{"formula": "MgHg₂BeS₄", "sg": "P3m1", "xc": "MACE-MPA-0+D3(BJ) (machine-learned potential)", "energy of formation [eV/atom]": -0.65}
{"formula": "Hf4Mo2BN", "sg": "P-3m1", "xc": "PBE", "energy of formation [eV/atom]": -0.35}